Compound & Space group & System & Method & Remark & Result \\
\hline
hexagonal gallium nitride & - & substitutional tin impurity at the gallium site neighboring a hydrogen interstitial defect, total magnetization (μB): 1 for q = +1, 0 for q = 0, metastable minimum for q = +1 & HSE06 + one-dimensional multiphonon theory & one charge is never the lowest (negative U); such values missed their lab check badly, and real capture can be far faster & direct multiphonon-emission cross section for valence-band hole capture at room temperature, q = 0 4.1e-16 cm²; direct multiphonon-emission cross section for valence-band hole capture at 150 K, q = 0 4.8e-16 cm²; direct multiphonon-emission cross section for valence-band hole capture at 450 K, q = 0 4e-16 cm²; Cp (300 K, direct multiphonon capture, defect charge q = 0 before capture) 4.1e-09 cm³/s; Ea of the hole-capture cross-section σp(T) around 300 K (initial charge state q = 0) 0.00 eV \\
antiferrodistortive strontium titanate & - & vacant titanium site, total magnetization (μB): 1 for q = -1, 0 for q = -2, metastable minimum for q = -2 & HISS + one-dimensional multiphonon theory with HSE06 coupling & one charge is never the lowest (negative U); depends on the cell's size; may include a distortion of the host itself; other routes probably dominate; depends on where the coupling is taken; such values missed their lab check badly, and real capture can be far faster & direct multiphonon-emission cross section for valence-band hole capture at room temperature, q = -2 3.8e-18 cm² \\
wurtzite zinc oxide & P6_3mc, No. 186 & oxygen–zinc divacancy, spin magnetic moments of 1 and 0 μB in charge states +1 and 0, respectively & DD-r2SCAN + one-dimensional multiphonon theory with HSE06 coupling & the carrier changes its orbital on the way; other routes probably dominate; such values missed their lab check badly, and real capture can be far faster & electron capture cross section by direct multiphonon emission at room temperature for the defect in charge state +1 5.6e-21 cm² \\
hexagonal lanthanum oxide & - & substitutional titanium impurity at the lanthanum site, spin magnetic moments of 0 and 1 μB in charge states +1 and 0, respectively & DD-r2SCAN + one-dimensional multiphonon theory with HSE06 coupling & the carrier changes its orbital on the way; from an extrapolated curve; such values missed their lab check badly, and real capture can be far faster & electron capture cross section by direct multiphonon emission at room temperature for the defect in charge state +1 1.9e-14 cm² \\